First-principles data

rev-vdW-DF2 gives the (100) surface of LaPdGe2Si in I4mm (4.4 Å film) (remark: doubtful: it includes the strain energy of another functional's geometry) a surface energy σ of 1.03 J/m^2. LDA gives a neutral gallium vacancy (V_Ga) (5-fold site) in Ga3AgSr2Ge4 in No. 115 (30-atom supercell, referenced to the pure elements) (remark: doubtful: it includes the strain energy of another functional's geometry) an E_f of 0.77 eV. HISS+SOC predicts that RuTaSi in No. 11 has a DOS near EF (about ±0.4 eV) of 0.418 states/eV per atom. PBEsol gives a (0 0 1)-oriented surface of CrGe2 in No. 62 (4.1 Å thick layer) a vacuum work function of 4.40 eV. HSE06 gives a (1 1 0)-oriented surface of chalcopyrite BeGeAs2 (3.8 Å thick layer) a conduction band minimum below the vacuum level of 4.22 eV. LDA gives SrBaO2 in No. 123 an elastic stiffness c44 of 42.31 GPa, a Poisson's ratio (Voigt–Reuss–Hill average) of 0.277, a longitudinal sound speed in the polycrystalline material of 5.215 km/s, a polycrystalline transverse sound velocity of 2.897 km/s and an elastic Debye temperature θD of 364.0 K. PBEsol gives Ag4Ac4O4SeS3 in No. 107 an electron effective mass m* of 0.21 mₑ. HSE06 gives cadmium on the magnesium site (Cd_Mg) (site 1 of 4) in SnIn2Mg9 in No. 123 (substituted fraction x = 1/36) a DOS near EF (about ±0.4 eV) of 0.353 states/eV per atom. vdW-DF3-opt1 gives Sc5Si2Te2 in No. 64 (remark: doubtful: it includes the strain energy of another functional's geometry) a ΔHf of -1.03 eV atom⁻¹. HSEsol gives a (10-10)-oriented surface of Zn6La2Ge3 in No. 189 (19.7 Å thick layer) (remark: doubtful: it includes the strain energy of another functional's geometry) a surface energy σ of 1.22 J/m^2. HSEsol gives the (11-20) surface of LaIrSbO6 in P312 (10.6 Å film) (remark: doubtful: this k-mesh is coarse for a metal) a VBM depth below vacuum of 5.62 eV. r2SCAN predicts that neutral antisite vanadium on the niobium sublattice in V4NbTi in No. 216 (24-atom supercell, referenced to the pure elements) has an E_f of 0.52 eV. r2SCAN predicts that a (11-20)-oriented surface of AuCaAs in No. 186 (4.4 Å thick layer) has a conduction band minimum below the vacuum level of 3.45 eV. LDA+U gives VTiO4 in No. 11 (remark: doubtful) a mh* (harmonic average over directions) of 4.767 mₑ. rVV10 gives TiMo3Ge8 in Pm a DOS near EF (about ±0.4 eV) of 0.421 states/eV per atom. PBEsol predicts that silver on the tantalum site (Ag_Ta) in cubic perovskite potassium metatantalate (x_Ag = 12.5%) (remark: doubtful: the moment doesn't fit the electron count, so bands are partly filled on this k-mesh) has a total spin moment ms of the cell of 0.694 Bohr magnetons and a largest local spin magnetic moment μ_spin of 0.164 Bohr magnetons. r2SCAN gives a (11-20) thin film of CuScO2 (thickness ~10 Å, In replacing the outermost Sc atoms) a conduction band minimum below the vacuum level of 3.31 eV. HSE06 predicts that a (1 0 0)-oriented surface of Ir2TaScCa in No. 119 (8.7 Å thick layer) has a vacuum work function of 3.39 eV. TM gives ZrSc3 in No. 194 a DOS near EF (about ±0.2 eV) of 1.857 states/eV per atom. r2SCAN predicts that a neutral cadmium vacancy (V_Cd) in CdFrCl3 in No. 221 (supercell size: 40 atoms) has an average outward relaxation of the first-neighbor shell around the defect of 0.187 angstrom and a maximum host-atom displacement of 0.187 angstrom. PBEsol gives Y6C2N in No. 12 an elastic Debye temperature θD of 304.2 K. WC predicts that Al2Ag3Cu3Ni2 in No. 6 has a ΔHf of 0.10 eV atom⁻¹. r2SCAN predicts that a (0 0 1)-oriented surface of Ta5Sb4 in No. 87 (5.3 Å thick layer) has a DOS near EF (about ±0.2 eV) of 0.628 states/eV per atom. r2SCAN predicts that Pd substituting for Cu in CuHf2Bi3 in P-4m2 (1 in 4) has a DOS near EF (about ±0.4 eV) of 0.524 states/eV per atom.